crystal & system & method & remark & E_rel (q = +3, from the q = +2 geometry) [eV] & E_rel (q = +2, from the q = +3 geometry) [eV] \\
\hline
sinoite (Si2N2O) & N vacancy (V_N), net spin moment: 0 μB for charge +3, 1 μB for charge +2 & HSE06 & the same atoms are lower as another defect; one charge is never the lowest (negative U); such values missed their lab check & 2.08 & 2.88 \\